2H-tungsten diselenide, +1.5% shear strain between [1-100] and [0001] by r2SCAN meta-GGA -> theoretical min. direct gap 1.688 eV [experiment: unstrained WSe2 (2H, P63/mmc): smallest direct gap = 1.73 eV]